{"compound": "Ga4Ni2Lu3", "space_group": "Pnma, No. 62", "system": "(001)-oriented surface, treated as non-magnetic", "method": "r²SCAN", "vacuum work function [eV]": 3.49}
{"compound": "CuY2Te", "space_group": "Cmcm, No. 63", "system": "(010)-oriented surface", "method": "the study of adsorption in HSE06 (starting from r²SCAN's structures)", "HSE06 adsorption energy of CO [eV]": -0.58}
{"compound": "η2-AlCu", "system": "(010)-oriented surface", "method": "r²SCAN+rVV10", "vacuum work function [eV]": 4.79}
{"compound": "NaBS2", "space_group": "R-3c, No. 167", "method": "HSE06", "calculated E_g [eV]": 3.42}
{"compound": "BeMgSe2", "space_group": "I-42d, No. 122", "system": "Sn_Se center", "method": "r²SCAN, against HSE06's band edges", "donor level below the CBM [eV]": 2.27, "energy of the defect's acceptor level (E_VBM = 0) [eV]": 2.39, "ionization energy of the deepest defect level, measured from the nearer band edge [eV]": 1.38}
{"compound": "Sc3MoO6", "space_group": "R-3", "method": "r²SCAN+U", "largest local moment [Bohr magnetons]": 1.74, "volume magnetization μ_0M [T]": 0.00, "energy by which FM order is favored over the best competing order [meV per magnetic atom]": -2}
{"compound": "Tm2SrO4", "space_group": "Pnma, No. 62", "method": "HSE06", "remark": "4f levels left out", "calculated E_g [eV]": 5.39}
{"compound": "SrPd3Bi2", "space_group": "C2/m", "method": "r²SCAN", "modulus of rigidity [GPa]": 19, "Young's modulus [GPa]": 51}